Computed values

## interstitial C at the asymmetric 61.9° grain boundary (1 -5 5)/(-7 -1 1) (Σ17) in bcc Mo, site ranked 14 of 64 from the most stable by a learned potential, 0.71 solute atoms per nm²
r²SCAN results
remark: not checked against measurements
energy change on moving the solute from its most stable site in bulk Mo to this site (negative if bound): -1.59 eV